{"formula": "Br3Li6N", "sg": "Ibca, no. 73", "xc": "r2SCAN", "splitting of the top two valence bands [eV]": 0.00}
{"formula": "intermetallic MnCo3Al2", "sg": "P-3m1, no. 164", "xc": "r2SCAN", "E_form [eV atom⁻¹]": -0.4}